{"compound": "Ba₂Bi₂O₇", "space_group": "Imma, No. 74", "method": "DFT (PBEsol)", "Voigt–Reuss–Hill shear modulus [GPa]": 53.58, "isotropic Young's modulus in the Voigt–Reuss–Hill (VRH) scheme [GPa]": 138.1, "Poisson's ratio (Hill)": 0.288, "polycrystalline P-wave velocity [km s⁻¹]": 4.914, "S-wave velocity of the polycrystalline material [km s⁻¹]": 2.680}
{"compound": "Ga3P2As", "space_group": "Pmn21", "method": "r2SCAN meta-GGA", "Voigt–Reuss–Hill shear modulus [GPa]": 54.54, "isotropic Young's modulus in the Voigt–Reuss–Hill (VRH) scheme [GPa]": 134.2, "Poisson's ratio (Hill)": 0.230, "Vickers hardness predicted by an empirical model [GPa]": 8.235, "polycrystalline P-wave velocity [km s⁻¹]": 5.844}
{"compound": "CdMg₂SSe₃Zn", "space_group": "Cm, No. 8", "method": "PET-OMAD-S (machine-learned potential)", "Voigt–Reuss–Hill shear modulus [GPa]": 16.64, "isotropic Young's modulus in the Voigt–Reuss–Hill (VRH) scheme [GPa]": 45.18, "largest normal-mode wavenumber at the simulation cell's Brillouin-zone center [cm-1]": 324.8, "enthalpy of mixing ΔH_mix from the I4̄2m end members Mg₂CdZnSe₄ and Mg₂CdZnS₄ [meV atom⁻¹]": 3.380, "Poisson's ratio (Hill)": 0.357, "polycrystalline P-wave velocity [km s⁻¹]": 4.245}
{"compound": "Al₃S₂Se₂", "space_group": "C2/m, No. 12", "method": "PET-OMat-S (machine-learned potential)", "Voigt–Reuss–Hill shear modulus [GPa]": 40.01, "isotropic Young's modulus in the Voigt–Reuss–Hill (VRH) scheme [GPa]": 96.84, "largest normal-mode wavenumber at the simulation cell's Brillouin-zone center [cm-1]": 383.5, "Poisson's ratio (Hill)": 0.210, "polycrystalline P-wave velocity [km s⁻¹]": 5.414, "S-wave velocity of the polycrystalline material [km s⁻¹]": 3.280}
{"compound": "SiSe2", "space_group": "I-42d", "method": "PET-OMAD-S (machine-learned potential)", "Voigt–Reuss–Hill shear modulus [GPa]": 15.01, "isotropic Young's modulus in the Voigt–Reuss–Hill (VRH) scheme [GPa]": 36.30, "elastic constant C11 [GPa]": 40.26, "elastic constant C12 [GPa]": -1.99, "elastic constant C13 [GPa]": 22.20, "elastic constant C33 [GPa]": 42.19}
{"compound": "In3Ga3S3TeSe2", "space_group": "P31m", "method": "PBEsol+D3(BJ)", "Voigt–Reuss–Hill shear modulus [GPa]": 19.63, "isotropic Young's modulus in the Voigt–Reuss–Hill (VRH) scheme [GPa]": 49.62, "largest normal-mode wavenumber at the simulation cell's Brillouin-zone center [cm-1]": 295.5, "enthalpy of mixing ΔH_mix from the P3m1 end members InGaSSe and InGaSTe [meV atom⁻¹]": 0.233, "Poisson's ratio (Hill)": 0.264}
{"compound": "CuLiZr₄", "space_group": "Cmmm, No. 65", "method": "MACE-MPA-0 (machine-learned potential)", "Voigt–Reuss–Hill shear modulus [GPa]": 34.47, "isotropic Young's modulus in the Voigt–Reuss–Hill (VRH) scheme [GPa]": 90.16, "Poisson's ratio (Hill)": 0.308, "polycrystalline P-wave velocity [km s⁻¹]": 4.526, "S-wave velocity of the polycrystalline material [km s⁻¹]": 2.385, "elastic Debye temperature θD [K]": 293.0}
{"compound": "O₇Si₂SnTi", "space_group": "C2, No. 5", "method": "SevenNet-0 (machine-learned potential)", "Voigt–Reuss–Hill shear modulus [GPa]": 57.58, "isotropic Young's modulus in the Voigt–Reuss–Hill (VRH) scheme [GPa]": 150.2, "Poisson's ratio (Hill)": 0.304, "polycrystalline P-wave velocity [km s⁻¹]": 7.034, "S-wave velocity of the polycrystalline material [km s⁻¹]": 3.731, "elastic Debye temperature θD [K]": 539.0}